DFT results

| compound | symmetry | system | theory | result | observed |
|---|---|---|---|---|---|
| AlTi$_{3}$B | No. 221 | -2.4% uniaxial strain along [110] | GGA-PBE | calculated density 3.923 g/cm^3; ⟨d$_{NN}$⟩ 2.288 Å; smallest first-neighbour distance of titanium 2.119 Å; longest Ti–neighbour distance in the first coordination sphere 2.139 Å; average lateral strain 0.542 % | - |
| MnCr2TiO6 | R3 | - | GGA-PBEsol | calculated density 5.063 g/cm^3; ⟨d$_{NN}$⟩ 1.930 Å; unit-cell parameter a 5.034 Å; c-axis lattice parameter 13.58 Å; average distance from the Cr site to its 6 nearest neighbors 1.971 Å | - |
| HgZn$_{5}$S$_{6}$ | No. 156 | - | r²SCAN | calculated density 4.850 g/cm^3; ⟨d$_{NN}$⟩ 2.347 Å; unit-cell parameter a 3.852 Å; c-axis lattice parameter 19.18 Å; average distance from the Zn site to its 4 nearest neighbors 2.347 Å | - |
| BaZr3O6 | P4/mmm | - | GGA-PBEsol | calculated density 6.051 g/cm^3; ⟨d$_{NN}$⟩ 2.199 Å; unit-cell parameter a 4.122 Å; c-axis lattice parameter 8.186 Å; mean first-shell distance at the Zr site 2.435 Å | - |
| Al$_{4}$P$_{3}$As | No. 8 | - | GGA-PBEsol | calculated density 2.723 g/cm^3; ⟨d$_{NN}$⟩ 2.376 Å; unit-cell parameter a 12.94 Å; unit cell dimension b 3.904 Å; c-axis lattice parameter 6.760 Å; lattice angle β of the conventional cell 100.0 deg | - |
| Al$_{3}$GaN$_{4}$ | No. 8 | P3m1 order | r²SCAN | calculated density 4.029 g/cm^3; ⟨d$_{NN}$⟩ 1.899 Å | - |
| Al$_{2}$SeS | No. 31 | - | GGA-PBEsol | calculated density 2.828 g/cm^3; ⟨d$_{NN}$⟩ 2.367 Å; unit-cell parameter a 3.698 Å; unit cell dimension b 9.390 Å; c-axis lattice parameter 5.580 Å; average distance from the Al site to its 4 nearest neighbors 2.424 Å | - |
| AlC | No. 194 | - | GGA-PBEsol | calculated density 2.848 g/cm^3; ⟨d$_{NN}$⟩ 2.006 Å; unit-cell parameter a 3.475 Å; c-axis lattice parameter 4.349 Å; average distance from the Al site to its 5 nearest neighbors 2.073 Å | - |
| AlBNP | No. 156 | - | r²SCAN | calculated density 3.001 g/cm^3; ⟨d$_{NN}$⟩ 1.772 Å; unit-cell parameter a 3.157 Å; c-axis lattice parameter 5.305 Å; average distance from the P site to its 3 nearest neighbors 1.973 Å | - |
| β-MoGe2 | I4/mmm | - | GGA-PBE | calculated density 8.699 g/cm^3; ⟨d$_{NN}$⟩ 2.692 Å; unit-cell parameter a 3.334 Å; c-axis lattice parameter 8.285 Å; average distance from the Mo site to its 10 nearest neighbors 2.730 Å | density 8.91 g/cm³ (β, MoSi2 type, calculated from X-ray cell), a = 3.313, c = 8.195 Å (β, X-ray diffraction) |
| rutile-type FeF$_{2}$ | - | - | r²SCAN | calculated density 4.334 g/cm^3; ⟨d$_{NN}$⟩ 1.976 Å; unit-cell parameter a 4.646 Å; c-axis lattice parameter 3.331 Å; average distance from the Fe site to its 6 nearest neighbors 2.071 Å | density 4.28 g/cm³ (rutile), a = 4.694, c = 3.31 Å (rutile) |
| HoSb | Fm-3m | - | GGA-PBEsol | calculated density 8.274 g/cm^3; ⟨d$_{NN}$⟩ 3.064 Å; unit-cell parameter a 6.128 Å; average distance from the Sb site to its 6 nearest neighbors 3.064 Å | a = 6.13 Å (NaCl type) |
| TaScSn$_{2}$O$_{6}$ | No. 123 | - | GGA-PBEsol | calculated density 7.064 g/cm^3; ⟨d$_{NN}$⟩ 2.129 Å; unit-cell parameter a 4.022 Å; c-axis lattice parameter 8.127 Å; average distance from the Sn site to its 12 nearest neighbors 2.865 Å | - |
| GaAlAs$_{2}$ | No. 8 | - | GGA-PBEsol | calculated density 4.488 g/cm^3; ⟨d$_{NN}$⟩ 2.452 Å; unit-cell parameter a 14.88 Å; unit cell dimension b 4.001 Å; c-axis lattice parameter 9.556 Å; lattice angle β of the conventional cell 105.8 deg | - |
| BaCa7Zn4S12 | Pm | - | GGA-PBE | calculated density 3.302 g/cm^3; ⟨d$_{NN}$⟩ 2.526 Å; unit-cell parameter a 8.302 Å; unit cell dimension b 3.946 Å; c-axis lattice parameter 16.34 Å; lattice angle β of the conventional cell 90.36 deg | - |
| Mo$_{2}$Re$_{2}$S$_{7}$Se | No. 156 | - | PBE+D3(BJ) | calculated density 6.936 g/cm^3; ⟨d$_{NN}$⟩ 2.405 Å; unit-cell parameter a 3.164 Å; c-axis lattice parameter 23.97 Å; average distance from the Re site to its 6 nearest neighbors 2.397 Å | - |